DFT results

Zr6PtAg (Pm-3, No. 200) was studied in TM, where its density of states N(E) averaged over approximately EF ± 0.2 eV equals 1.166 states/eV per atom. Within r2SCAN, tetragonal caesium azide is found to have a mean atomic volume of 21.8 Å³ per atom.